DFT results

| formula | space group | system | theory | remark | ⁹¹Zr isotropic hyperfine coupling constant [MHz] |
|---|---|---|---|---|---|
| monoclinic ZrO2 | - | F on the O site adjacent to Ca on the Zr site, charge 0, spin 1/2, on the O site with 3 Zr at a mean 2.09 Å, about C1 symmetry, nucleus: Zr with 7 O at 2.05 to 2.27 Å, 3.24 Å from the atom with the most spin | PBEsol on HSE06 geometries | this charge is never the stable one; the isotropic part is numerically unsure by about 3 MHz; the isotropic part lacks core polarization | 3.64 |
| ordered Hf0.5Zr0.5O2 | Pc, no. 7 | H interstitial adjacent to Al on the Hf site, polar orthorhombic phase, Hf and Zr in alternate (001) planes, charge -1, spin 1/2, about C1 symmetry, nucleus: Zr with 7 O at 2.04 to 2.31 Å, 3.55 Å from the atom with the most spin | PBEsol on HSE06 geometries | hardly checked against measurements for such a metal; this charge is never the stable one; much of the isotropic part may be the PAW potential's error; the isotropic part is numerically unsure by about 3 MHz; the orbital term is left out, and may be large; the isotropic part lacks core polarization | -5.36 |